1. underdense amorphous InGaZnO4 of density 5.24 g/cm³, O atom (bonded to 1 In, 1 Ga and 1 Zn at 1.88 to 2.01 Å), defect-free, quenched sample 2: HSE06 on r²SCAN geometries (remark: such values missed their lab check; a learned potential made the glass) ¹⁷O quadrupole coupling constant (C_Q) -4.73 MHz
2. low quartz (silica), (Cu_i–Al_Si) defect complex, charge -1, spin 1/2, about C2 symmetry, nucleus: O with 2 Si at 1.62 Å, 4.59 Å from the atom with the most spin, mean of 2 alike: hybrid DFT (HSE06) (remark: this charge is never the stable one) ¹⁷O A-tensor eigenvalue of smallest magnitude -3.51 MHz, ¹⁷O A-tensor eigenvalue of intermediate magnitude -3.60 MHz, ¹⁷O principal hyperfine coupling constant (largest in magnitude) -7.21 MHz, core-polarization contribution to the ¹⁷O isotropic hyperfine coupling constant 0.81 MHz